First-principles data

SCAN run on tetragonal TaZrScO6 (space group P42nm) finished: harmonic mean of the directional hole effective masses = 2.032 m0
r²SCAN run on monoclinic V2HgZnO7 (space group C2), C2 order with 33% unlike pairs (remark: doubtful: two programs disagree under PBEsol) finished: conduction-band effective mass = 1.64 m0